DFT results

ScAlN2(010) [Pmc21] [wurtzite (10-10)] with a SmSF(001) [P4/nmm] overlayer by r2SCAN+rVV10 → work of separation 1.06 J/m^2, shortest nearest-neighbor distance across the interface 2.32 Å, dipole-induced potential shift at the interface 2.23 eV
monolayer PtS2 on TaS2 by r2SCAN+rVV10 with HSE06 band edges (remark: this method failed a lab check: a barrier's change between two contacts, against spectra) → n-type barrier height 1.64 eV, p-type barrier height 1.01 eV
SnS2(0001) [P-3m1]/GaP(111)B [F-43m] heterojunction by r2SCAN+rVV10 with HSE06 band edges → VBM of SnS2 relative to GaP -1.89 eV, CBM of SnS2 relative to GaP -1.82 eV
Fm-3m NiSi2(111) on P63/mmc BN(0001) by r2SCAN+rVV10 (remark: this method failed a lab check: work of separation) → work of separation 0.352 J/m^2
Sb3Ta/a-Al2O3 gate stack by r2SCAN with HSE06 band edges (remark: a learned potential made the glass; doubtful) → p-type barrier height 3.65 eV
ZnSiN2(010) [Pna21] with a Ti(0001) [P63/mmc] overlayer, coincidence cell 2 by r2SCAN+rVV10 (remark: this method failed a lab check: work of separation) → work of separation 3.70 J/m^2
ZnS(100) [F-43m] with a HfH2(101) [I4/mmm] overlayer by r2SCAN+rVV10 → shortest nearest-neighbor distance across the interface 2.26 Å, dipole-induced potential shift at the interface -2.80 eV
IrF3(0001) [R-3c] with an AgCoO2(0001) [P63/mmc] overlayer by r2SCAN+rVV10 → shortest nearest-neighbor distance across the interface 2.00 Å, dipole-induced potential shift at the interface -3.28 eV
CaSnF6(11-20) [R-3] with a PdHg(101) [P4/mmm] overlayer by r2SCAN+rVV10 → shortest nearest-neighbor distance across the interface 2.38 Å, dipole-induced potential shift at the interface 0.0958 eV
interface of In0.5625Al0.4375As with In0.0625Al0.9375As, coherently strained to (001)-oriented In0.55Ga0.45As by HSE06 + SOC → CBM of In0.0625Al0.9375As relative to In0.5625Al0.4375As 0.241 eV, VBM of In0.5625Al0.4375As relative to In0.0625Al0.9375As 0.119 eV, calculated bandgap of In0.5625Al0.4375As 1.29 eV, calculated bandgap of In0.0625Al0.9375As 1.65 eV
InAs/Al0.5Ga0.5As0.3125Sb0.6875 on InP(001) by HSE06 + SOC → CBM of Al0.5Ga0.5As0.3125Sb0.6875 relative to InAs 1.16 eV, VBM of InAs relative to Al0.5Ga0.5As0.3125Sb0.6875 -0.223 eV, calculated bandgap of InAs 0.319 eV, calculated bandgap of Al0.5Ga0.5As0.3125Sb0.6875 1.26 eV
SiC(111)B [F-43m] with a B6As(0001) [R-3m] overlayer, coincidence cell 2 by r2SCAN+rVV10 → work of separation 5.35 J/m^2, shortest nearest-neighbor distance across the interface 1.62 Å, dipole-induced potential shift at the interface -0.481 eV
RbF(100) [Fm-3m]/La2Si2O7(001) [P21/c] heterojunction by r2SCAN+rVV10 with HSE06 band edges → VBM of RbF relative to La2Si2O7 -0.724 eV, CBM of RbF relative to La2Si2O7 0.0696 eV
LaAlO3(0001) [R-3c] with a TaIr3(111) [Pm-3m] overlayer, coincidence cell 3 by r2SCAN+rVV10 → shortest nearest-neighbor distance across the interface 1.97 Å, dipole-induced potential shift at the interface 2.20 eV
Fm-3m MgO(100) on P213 ZrOS(100) by r2SCAN+rVV10 → work of separation 1.49 J/m^2, shortest nearest-neighbor distance across the interface 2.07 Å, dipole-induced potential shift at the interface -0.750 eV
F-43m SiGe(110) on Fd-3m Si(110) by r2SCAN+rVV10 with HSE06 band edges → VBM of SiGe relative to Si 0.489 eV, CBM of SiGe relative to Si 0.381 eV [experiment: the interface of Si with Si0.5Ge0.5: valence band offset 360 meV (Si0.5Ge0.5's edge is the higher, film, strained, on unstrained Si (y = 0), error 60 meV, in situ x-ray photoemission), conduction band offset 185 meV (Si0.5Ge0.5's edge is the higher, film, 298 K, strain-symmetrized superlattice, I-V transport)]
interface of GaAs0.5Sb0.5 with In0.0625Al0.9375As0.4375Sb0.5625, coherently strained to (001)-oriented InP by HSE06 + SOC → CBM of In0.0625Al0.9375As0.4375Sb0.5625 relative to GaAs0.5Sb0.5 0.402 eV, VBM of GaAs0.5Sb0.5 relative to In0.0625Al0.9375As0.4375Sb0.5625 0.325 eV, calculated bandgap of GaAs0.5Sb0.5 0.741 eV, calculated bandgap of In0.0625Al0.9375As0.4375Sb0.5625 1.47 eV
MgO(100) [Fm-3m] with a PbS(100) [Fm-3m] overlayer, coincidence cell 2 by r2SCAN+rVV10 → work of separation 0.465 J/m^2, shortest nearest-neighbor distance across the interface 2.75 Å, dipole-induced potential shift at the interface 0.330 eV
Tl(0001) in contact with ScPO4(100) by r2SCAN+rVV10 → metal–substrate distance 2.41 Å
Pt2Ge on an AlGaSb2(001) substrate by r2SCAN with HSE06 band edges (remark: this method failed a lab check: a barrier's change between two contacts on one III–V crystal; this method failed a lab check: a barrier's change between two nitrides or other such compounds on Si or Ge) → n-type barrier height 0.535 eV, p-type barrier height 0.313 eV
BaSnO3(110) [Pm-3m] with a Pd5B2(11-1) [C2/c] overlayer by r2SCAN+rVV10 → shortest nearest-neighbor distance across the interface 1.31 Å, dipole-induced potential shift at the interface 0.163 eV
P63mc AlN(10-10) on F-43m BN(111)B, fit 3 by r2SCAN+rVV10 with HSE06 band edges → VBM of AlN relative to BN -1.65 eV, CBM of AlN relative to BN -1.79 eV
Fm-3m NaCl(100) on P4/nmm Bi2OS2(001) by r2SCAN+rVV10 → work of separation 0.520 J/m^2, shortest nearest-neighbor distance across the interface 2.91 Å, dipole-induced potential shift at the interface -0.283 eV
In0.5Ga0.5As0.9375P0.0625/In0.375Al0.625As0.875P0.125 on InP(001) by HSE06 + SOC → CBM of In0.375Al0.625As0.875P0.125 relative to In0.5Ga0.5As0.9375P0.0625 0.690 eV, VBM of In0.5Ga0.5As0.9375P0.0625 relative to In0.375Al0.625As0.875P0.125 0.284 eV, calculated bandgap of In0.5Ga0.5As0.9375P0.0625 0.698 eV, calculated bandgap of In0.375Al0.625As0.875P0.125 1.67 eV